Simulation summary

r2SCAN gives Y5AuZn4 [P4/mmm] a density of states at the Fermi level with spin-orbit coupling of 0.82 per eV per atom. r2SCAN+rVV10 gives La3RuI3 [P21/m] an electric field gradient Vzz at Ru of 13.6 ×10²¹ V/m², a ηQ(Ru) of 0.39, an abs(CQ) for Ru of 151 MHz and a highest pure quadrupole resonance frequency of ruthenium of 44.1 MHz.